DFT results

the gas-phase dissociation GeCl2(NHMe2)⁻ (in loosely held pieces) → GeCl(NHMe2) + Cl⁻
functional: ωB97M-V//ωB97X-D3(BJ)
remark: not checked against measurements
0 K dissociation energy: 1.28 eV

2H-WS2:P (P63/mmc, [P] = 7.7×10²⁰ cm⁻³, 2.08% of S sites), non-SOC calculation, bulk layered phase, ordered array of charge-neutral dopants, undoped lattice constants from r2SCAN+rVV10
functional: TASK on r2SCAN+rVV10 geometries
remark: not checked against measurements
energy of the conduction valley at 0.25 of the way from K to H relative to the band edge (undoped host): 0.022 eV
change on doping in the energy of the conduction valley at 0.25 of the way from K to H relative to the band edge: 0.010 eV